With DFT-PBEsol, we obtain for LaPtAl4Ge2 [R-3m] (remark: without LO-TO splitting) a highest-frequency Γ mode without LO–TO splitting of 316 cm-1.

Calculations on cubic In1 Li1 Rh2 [Fm3̄m, no. 225] with GAM (remark: without LO-TO splitting) yield a highest-frequency Γ mode without LO–TO splitting of 401 cm-1.